First-principles data

## tetragonal SrMgZnSi2 (I-4m2), cell parameters taken from SrAgZnSi2
DFT-PBEsol results
phonon contribution to the basal-plane electrical resistivity at 300 K: 32.27 μΩ cm
phonon-limited resistivity along the c axis at 300 K: 33.27 μΩ cm
λ: 0.285
electron mean free path λ (300 K): 9.758 nm

## tetragonal BaYLiAg (I4/mmm)
DFT-PBEsol results
bulk modulus: 30 GPa

## rhombohedral GaAlP2 (R3m)
WC results
cell volume per atom: 21 A^3/atom

## HfTiWN3 (I4mm)
SG4 results
remark: doubtful
density of states within about 0.2 eV of the Fermi energy: 0.374 states/eV per atom